First-principles data

[r2SCAN+rVV10] hexagonal close-packed Y, -1.5% uniaxial strain along [11-20]: computed VBM–CBM gap = 0.0 eV [expt.: unstrained Y (α, P63/mmc): band gap 0 eV (a metal, no gap)]
[HSE06@PBE] NbTaO₅ [No. 26], -1.5% biaxial strain in the (010) plane: computed VBM–CBM gap = 4.7 eV
[PBE0] RbKCl2 [P4/mmm], -0.8% uniaxial strain along [001]: computed VBM–CBM gap = 6.8 eV
[HSE06@PBE] PbBaF₄ [No. 129]: computed VBM–CBM gap = 5.2 eV
[LDA] W₄S₃Se₃Te₂ [No. 156]: computed VBM–CBM gap = 0.4 eV
[PBEsol] SnGe₂O₆ [No. 21], on the lattice of SnSi2O6: computed VBM–CBM gap = 2.9 eV
[revTPSS] Ti₅C₂N₃ [No. 139]: computed VBM–CBM gap = 0.0 eV
[PBEsol] Pb2TiZrO6 [P4/mmm]: computed VBM–CBM gap = 1.6 eV
[PBE] Pb6C5Ge [P31m]: computed VBM–CBM gap = 0.0 eV
[RPBE] MoZrTi₂Si₄ [No. 6], -3% uniaxial strain along [001]: computed VBM–CBM gap = 0.0 eV
[HSE06] Cd₂SnSeTe₂ [No. 164]: computed VBM–CBM gap = 0.0 eV
[LAK] Zn₅S₃SeTe [No. 44], -1.5% biaxial strain in the (001) plane: computed VBM–CBM gap = 1.7 eV